DFT results

the sodium barium niobium oxide NaBa2Nb5O15 (P4bm, No. 100) was studied in r2SCAN, where its heat of formation equals -3.03 eV atom⁻¹.
Within r2SCAN, NaCl-type CaTe (nonmagnetic calculation) is found to have a heat of formation of -1.92 eV atom⁻¹. When CaTe (B1, Fm-3m) is measured, the formation enthalpy is -263.6 kJ/mol (298.15 K).